First-principles data

According to r2SCAN+rVV10+SOC, the (100) surface plane of barite-type barium chromate(VI) (9.0 Å film) has an electron affinity of 3.05 eV.

According to DFT-HSE06, the (001) surface plane of MoO6Si2 [C2/c] (4.9 Å film) has an electron affinity of 3.77 eV.

According to rVV10, a two-dimensional crystal of NiS2 (nickel disulphide) [P2_1/c] (2 layers) has an electron affinity of 4.75 eV.

According to DFT-r2SCAN, V substituting for Te in a sheet of Ti2TeSe6 (1 in 5) has an electron affinity of 5.55 eV.